Formula  Case  Functional  Remark  Harmonic normal-mode frequency [cm^-1]
α-cristobalite SiO2(101) with 4.9 single silanols per nm²  band of the Si-C stretch of CH2 bonded to C and Si (mixed with the symmetric Si-O stretch of O bonded to two Si; skeletal bend at Si bonded to C, two Cl and O; one mode per cell) at the reacting site after the step O-H* + Si(nPr)Cl3 → O-Si(nPr)Cl2* + HCl, 1.6 nm² cell  GGA-PBEsol  such values missed their lab check in r2SCAN+rVV10; the product may have lower forms  762
clean 2×1-reconstructed Si(001) surface  band of the symmetric Si-Cl stretch of Cl bonded to Si (mixed with the Si-Si stretch of Si bonded to three Cl and Si; the higher in wavenumber of 2 such; one mode per cell) at the reacting site after the step SiHCl3(g) → SiCl3* + H* (at the two atoms of one dimer (bare Si and bare Si)), 2.4 nm² cell  GGA-PBEsol  the product may have lower forms  530